CoCp(CO)2 adsorbed on fluorinated bixbyite Y2O3(111), with 3.1 bridging F per nm², molecularly adsorbed at 0.52 per nm²
functional: r²SCAN+rVV10
adsorbate charge state from Bader charge analysis (net charge, electron gain negative): -0.25 e
shift in the local vacuum level above the surface upon adsorption: 0.22 eV

(101) surface of α-cristobalite SiO2 with 4.9 Q³ silanols/nm², band of the Hf-O stretch of O bonded to C and Hf (mixed with the skeletal bend at O bonded to C and Hf; one mode per cell) at the reacting site after the step O-HfCl3* + glycol → O-HfCl2(OCH2CH2OH)* + HCl (earlier: HfCl4 binds at O-H and loses Cl as HCl), slab model with a cell area of 1.6 nm²
functional: rev-vdW-DF2
remark: not checked against measurements; the product may have lower forms
infrared intensity per cell for polarization perpendicular to the surface: 2.7 km/mol

cubic Ni1 Si2 [Fm-3m], point defect Ti_Ni
functional: RPBE
remark: not checked against measurements; the real crystal may never be dilute in its defects; only metastable, as the same atoms are lower as a pair
formation energy above that of the most favorable Ti site, at the Si-rich extreme where the formation energy of a native defect falls to zero: 0.29 eV

tetragonal Ir1 O2 [P4_2/mnm], vacancy-mediated migration of zirconium, substitutional on the Ir site, paired with V_Ir
functional: PBEsol on r²SCAN geometries
remark: not checked against measurements; a structure wasn't relaxed in its final electronic state
solute–vacancy binding energy (positive = attractive): 0.27 eV

amorphous In-Zn mixed oxide with a molar In-to-Zn ratio of 1:1, O atom (of a hydroxyl; neighbours In at 2.08 Å (which has 5 O), In at 2.32 Å (6 O), In at 2.39 Å (6 O); H at 1.013 Å; 1.01 Å from the defect) at interstitial H (charge +1; as a hydroxyl; nearest metals Zn at 2.5 Å, In at 2.6 Å, In at 2.6 Å, In at 2.7 Å and In at 3.1 Å), broadening of 1 eV, energy axis shifted so the ZnO peak matches experiment
functional: r²SCAN with half a core hole
remark: not checked against measurements; a learned potential made the glass; includes a lasting rearrangement of the glass
σ_peak (O K-edge absorption, 1st of 2 peaks): 0.88 Mb
σ_abs at O K-edge peak 2 of 2: 1.29 Mb

monoclinic HfO2, N_O-Ti_Hf associate, charge -1, on the O site with 4 Hf at 2.14 to 2.25 Å, atom: N with 1 Ti at 1.94 Å and 3 Hf at 2.16 to 2.25 Å, part of the defect
functional: PBEsol ΔSCF on r²SCAN geometries
remark: such values missed their lab check
N 1s binding energy minus that of nitrogen substituting for oxygen in charge state -1: 0.20 eV

(100)-oriented LiF surface, top Li atom (originally bonded to 5 F) carrying 1 N2H4, in-plane supercell area: 1.18 nm2
functional: r²SCAN+rVV10
Bader charge on Li: 0.92 e
sum of the Bader charges of the ligands: 0.01 e
displacement of the Li atom away from the surface: 0.19 angstrom
d_min(Li–surface): 1.99 angstrom
number of unbroken bonds between the Li atom and the surface: 5

β-Si3N4(0001) with 6.0 OH and 6.0 NH per nm², etch step (*N)2(*NH)Si(OH) + HF(g) + H2O(g) → (*N)(*NH)SiF(OH) + *NH + H2O(g) (HF breaking the Si-N back bond (to *N), with H2O as the proton's relay), 1.50 nm² cell
functional: r²SCAN+rVV10
remark: this method missed its lab check on barriers; a higher saddle may lie on the way; the saddle covers only a later part of the step; the surface is metastable, as it has a lower form
E(TS) − E(adsorbed reactants): 1.31 eV
TS energy relative to isolated reactants: 0.00 eV
overall reaction barrier, taken as the greatest climb from any state to a later one on the energy profile including desorption: 1.31 eV

gaseous InMe2(NHMe), name: dimethyl(methylamido)indium
functional: binary-encounter-Bethe (BEB) theory on G0W0 levels//ωB97X-D3(BJ)
remark: not checked against measurements
Maxwellian-averaged ionization rate coefficient at an electron temperature of 2 eV: 6.5e-16 m³/s
Maxwellian-averaged ionization rate coefficient at an electron temperature of 3 eV: 4.4e-15 m³/s
Maxwellian-averaged ionization rate coefficient at an electron temperature of 5 eV: 2.6e-14 m³/s
Maxwellian-averaged ionization rate coefficient at an electron temperature of 10 eV: 1.2e-13 m³/s

amorphous In-Zn oxide (In:Zn = 1:2), Zn atom (with a share of the trapped electrons; neighbours O at 1.87, 2.04 and 2.07 Å; nearest metal Zn at 2.41 Å; 1.91 Å from the defect) at an O vacancy with one H 2.9 Å away (charge -1; as H on metal; the missing O was bonded to 1 In and 3 Zn; the metals nearest to the vacant site are Zn at 1.5 Å, Zn at 1.6 Å, Zn at 1.9 Å, In at 2.7 Å and In at 2.9 Å)
functional: r²SCAN ΔSCF
remark: not checked against measurements; a learned potential made the glass; metals trap two of the electrons, and in HSE06 such forms are almost never as stable as charge +1; without the cell's charged background, about 0.2 eV higher per unit of positive charge
zinc 2p core-level binding energy minus its mean value in the film without defects: 0.18 eV

CH3CH2CH2 on the (101) face of Al/Cu-terminated θ-CuAl2
functional: RPBE//rev-vdW-DF2
remark: the same calculation in rev-vdW-DF2 missed its lab check
ΔE_form (ref. CH4(g) and H2(g)): 2.32 eV

amorphous Ga-Zn oxide (Ga:Zn = 5:1), O atom (bonded to 2 Ga and 1 Zn; 3.01 Å from the defect) at an O vacancy with one H 2.4 Å away (charge -1; as H on metal; the missing O was bonded to 3 Ga; the metals nearest to the vacant site are Ga at 1.5 Å, Ga at 1.7 Å, Ga at 2.1 Å, Ga at 3.1 Å and Zn at 3.4 Å)
functional: r2SCAN meta-GGA
remark: not checked against measurements; a learned potential made the glass; metals trap two of the electrons; without the cell's charged background, about 0.2 eV higher per unit of positive charge; with the core hole its sign may differ
O 1s BE shift (initial state only) vs. mean O BE of the defect-free film: -0.31 eV
initial-state oxygen 1s core-electron binding energy minus that of the same atom without the defect: -0.05 eV

tetragonal Mo1 Si2 [I4/mmm], randomly distributed Mo_Si substitutional defects, 12.2 per 100 lattice sites, i.e. 18% of the Si sublattice, ferromagnetic initialization
functional: r²SCAN on PBEsol geometries
remark: a cell changed shape, which a film might not allow; this functional tends to overestimate metals' moments; relaxed without spin
average magnitude of the atomic magnetic moments: 0.00 μB
max. abs. site magnetic moment: 0.00 μB

wurtzite BeO with Zn on 41.7% of the cation sites, stress-free, one quasi-random Be28Zn20O48 cell, uniform polarization reversal through the layered hexagonal structure
functional: r2SCAN meta-GGA
remark: the same calculation in r2SCAN+rVV10 missed its lab check; real films switch at far lower fields
intrinsic coercive field for forward switching, from the steepest slope of the energy path: 34.7 MV/cm
intrinsic coercive field from the maximum slope of the switching path, backward: 33.4 MV/cm

isolated Bi adatom on Mo(100)
functional: r²SCAN+rVV10
remark: this method missed its lab check on barriers; the slab's magnetism may be an artefact
lowest-barrier direction's hop activation energy: 0.945 eV

bare W(110), reaction TiCl2* → TiCl* + Cl* (further dissociation; following TiCl4 → TiCl3* + Cl* and then TiCl3* → TiCl2* + Cl*; the grafted Ti is bonded to four W of the surface), 1.13 nm² cell
functional: rev-vdW-DF2//r²SCAN+rVV10
remark: not checked against measurements
E_a: 0.69 eV
reverse barrier: 0.02 eV

clean GaAs(001)-c(4×4)β, reaction NH3(g) → NH2* + H* (dissociative adsorption) at the two atoms of one dimer (bare As and bare As), the dimer is the middle one of its block, 1.28 nm² cell
functional: r²SCAN+rVV10
remark: other bonds change too
zero-point vibrational contribution to the energy of reaction, with the separated reactants as the zero of energy and the product as the final state: -0.04 eV

Nb substituting for one Si atom at a depth of 1.9 Å in Co/Si-terminated CoSi2(110)
functional: RPBE on rescaled rev-vdW-DF2 geometries
remark: the same calculation in rev-vdW-DF2 missed its lab check on pure metals
substitutional energy of Nb at the Si site (μ_Nb and μ_Si from the pure solids): 0.24 eV
seg. energy (ref. like site at depth 3.8 Å, negative favors this site): -0.17 eV

wurtzite ZnO [P63mc], Tc on Zn's site, charge +2, spin 1/2, about Cs symmetry, nucleus: Zn with 4 O at 1.91 to 2.19 Å, 3.02 Å from the atom with the most spin
functional: r²SCAN on HSE06 geometries
remark: the ground state is unsure; the isotropic part lacks core polarization
isotropic hyperfine coupling constant of ⁶⁷Zn: 21.5 MHz
Zn-67 anisotropic HFCC A_dip (A∥ = A_iso + 2A_dip): 0.51 MHz

reaction HfCp(NH)Cl2* → HfCp(NH)Cl* + Cl* on Hf/N-terminated HfN(100)
functional: RPBE//rev-vdW-DF2
forward barrier E_a,fwd, referenced to the adsorbed reactant: 0.07 eV

dissociation of [Ru(HSO4)(H2O)5]⁺ into [Ru(SO4)(H2O)5] and H⁺ in aqueous solution, ligand, in any protonation state: sulfate
functional: DLPNO-CCSD(T)/CBS//B3LYP-D4 plus ωB97M-V/SMD solvation with no outer waters and a literature proton hydration energy
remark: the same calculation in ωB97M-V/SMD missed its lab check; the method's mean absolute error on like measurements is 4.4 log units; a structure keeps a stray imaginary mode
acid dissociation exponent at 25 °C: -2.4

the aqueous cleavage of the Sc-O bond of Sc(OH)F(H2O)-OSc(OH)2(H2O) (a cluster model of Sc2O3) by OH⁻, 3 further explicit waters, etchant at 1 mol/L, hydrolysis
functional: PBE0-D3(BJ)/SMD//B3LYP-D4
remark: this method missed its lab check; the change with temperature is unreliable; the metal has fewer neighbors than in many solids, so may react far more easily than its film; the metal may hold too few waters; ωB97M-V's barriers on metals are below measured ones; forms with a further bridge, which can be much lower, were left out
base-10 logarithm of the per-bond Eyring rate in s⁻¹ at 80 °C and an etchant concentration of 1 mol L⁻¹: 7.8

a shorted capacitor of wurtzite GaN (0001) between IrO2-ended SrIrO3(001) electrodes, 8 cation planes thick, cubic perovskite SrIrO3 strained to fit the film, single domain
functional: r²SCAN+rVV10
remark: not checked against measurements; an electrode reconstructed; an interface reacted
out-of-plane polarization P_z of the film's central structure, evaluated at zero field with the nonpolar layered hexagonal phase as the reference: 133.3 μC cm⁻²
out-of-plane strain at the film center relative to bulk with the same in-plane lattice parameters: -0.1 %

amorphous Ga-Zn mixed oxide with a molar Ga-to-Zn ratio of 2:1, O atom (bonded to 2 Ga and 1 Zn; 2.73 Å from the defect) at interstitial H (charge -1; as H on metal; nearest metals Ga at 1.6 Å, Ga at 2.7 Å, Zn at 2.8 Å, Zn at 3.0 Å and Ga at 3.0 Å)
functional: r2SCAN meta-GGA
remark: such values missed their lab check; a learned potential made the glass; usually not the lowest form at this charge; includes a lasting rearrangement of the glass
electric quadrupole coupling constant C_Q of the O-17 nucleus: 4.85 MHz
asymmetry parameter η of the electric field gradient tensor: 0.53